Calculated properties

[DFT (r2SCAN)] V2ZrN [Cmmm, No. 65]: D_calc = 6.438 g/cm³, average nearest-neighbor distance ⟨d_NN⟩ = 2.068 Å, a-axis length = 4.578 Å, cell length b = 8.027 Å, c-axis length = 2.908 Å, average distance from the V site to its 2 nearest neighbors = 1.995 Å
[DFT (r2SCAN)] In7P4As2Sb [R3m]: D_calc = 5.116 g/cm³, average nearest-neighbor distance ⟨d_NN⟩ = 2.593 Å, a-axis length = 4.280 Å, c-axis length = 73.60 Å, average distance from the In site to its 4 nearest neighbors = 2.626 Å
[DFT (r2SCAN)] lanthanum aluminate [Imma, No. 74]: D_calc = 6.513 g/cm³, average nearest-neighbor distance ⟨d_NN⟩ = 2.021 Å, a-axis length = 5.360 Å, cell length b = 7.572 Å, c-axis length = 5.375 Å, mean interatomic distance between aluminum and its 6 nearest neighbouring atoms = 1.903 Å [experiment: LaAlO3 (pseudocubic perovskite, R-3c): density 6.51 g/cm³ (single crystal, 298 K)]
[DFT (r2SCAN)] SrCaAgP [F-43m, No. 216]: D_calc = 4.428 g/cm³, average nearest-neighbor distance ⟨d_NN⟩ = 3.190 Å, a-axis length = 7.367 Å, average distance from the P site to its 8 nearest neighbors = 3.190 Å